DFT results

bare Cu(111), tetrakis(dimethylamido)zirconium adsorbed on a full inhibitor layer of acetic acid (bound by AcOH → C2H3O2* + ½ H2; 6.7 per nm²), less one molecule per cell,, 1.48 nm² cell by optB88-vdW//r2SCAN+rVV10 (remark: not checked against measurements) → molecular adsorption energy (negative if bound) -0.99 eV
methylated a-SiO2 (SiOCH model) with 2.8 Si-CH3 and 1.4 OH per nm², (1,3-cyclohexadiene)(p-cymene)ruthenium adsorbed on a full inhibitor layer of acetic acid (bound by AcOH + OH* → C2H3O2* + H2O; 0.7 per nm²), in-plane cell area 1.45 nm² by r2SCAN+rVV10 (remark: not checked against measurements; one patch of a glass that a learned potential made; the slab may have a lower form) → molecular adsorption energy (negative if bound) -0.76 eV
amorphous MoO3 with 4.1 OH per nm² (a model of molybdenum's native oxide), (cyclopentadienyl)trimethoxohafnium adsorbed, 1.46 nm² cell by r2SCAN+rVV10 (remark: not checked against measurements; includes a rearrangement of the surface; one patch of a glass that a learned potential made) → molecular adsorption energy (negative if bound) -2.07 eV
bare (0001) face of ruthenium, isopropoxodimethylaluminium adsorbed on a full inhibitor layer of acetic acid (bound by AcOH → C2H3O2* + ½ H2; 7.6 per nm²), in-plane cell area 1.57 nm² by r2SCAN+rVV10 (remark: not checked against measurements; the inhibitors move aside, over an unknown barrier) → molecular adsorption energy (negative if bound) -1.09 eV
a-Si3N4 surface bearing 4.3 NH2 groups and 4.3 NH groups per nm², (cyclopentadienyl)trimethoxohafnium adsorbed, in-plane cell area 1.16 nm² by HSE06-D3(BJ)//r2SCAN+rVV10 (remark: not checked against measurements; one patch of a glass that a learned potential made; the slab has a lower form) → molecular adsorption energy (negative if bound) -1.36 eV
bare (110) face of tungsten, methoxo(methyl)bis(methylcyclopentadienyl)hafnium adsorbed on a full inhibitor layer of acetic acid (bound by AcOH → C2H3O2* + ½ H2; 7.4 per nm²), in-plane cell area 1.48 nm² by rev-vdW-DF2//r2SCAN+rVV10 (remark: not checked against measurements; its electronic state is in doubt) → molecular adsorption energy (negative if bound) -0.54 eV
clean (100) surface of TiN, tricarbonyl(trimethylenemethane)ruthenium adsorbed on a full inhibitor layer of butylamine (bound by BuNH2 → C4H10N* + ½ H2; 5.6 per nm²), in-plane cell area 1.78 nm² by r2SCAN+rVV10 (remark: not checked against measurements; its electronic state is in doubt) → molecular adsorption energy (negative if bound) -0.30 eV
amorphous Ta2O5 with 4.7 OH/nm², MoO2Cl2 adsorbed on a full inhibitor layer of acetic acid (bound by AcOH + OH* → C2H3O2* + H2O; 3.9 per nm²), in-plane cell area 1.27 nm² by rev-vdW-DF2//r2SCAN+rVV10 (remark: not checked against measurements; one patch of a glass that a learned potential made; the slab has a lower form) → molecular adsorption energy (negative if bound) -1.05 eV
bare (110) face of molybdenum, ethanol adsorbed, in-plane cell area 1.12 nm² by optB88-vdW//r2SCAN+rVV10 (remark: not checked against measurements) → molecular adsorption energy (negative if bound) -0.96 eV
amorphous Al2O3 with 7.2 OH per nm², bis(cyclopentadienyl)ruthenium adsorbed, 1.11 nm² cell by optB88-vdW//r2SCAN+rVV10 (remark: not checked against measurements; one patch of a glass that a learned potential made; the slab has a lower form) → molecular adsorption energy (negative if bound) -1.02 eV
amorphous HfO2 with 6.7 OH per nm², HfCl4 adsorbed on a full inhibitor layer of pyrrole (bound by pyrrole + OH* → C4H4N* + H2O; 3.3 per nm²), less one molecule per cell,, 1.19 nm² cell by rev-vdW-DF2//r2SCAN+rVV10 (remark: not checked against measurements; includes a rearrangement of the surface; one patch of a glass that a learned potential made) → molecular adsorption energy (negative if bound) -1.85 eV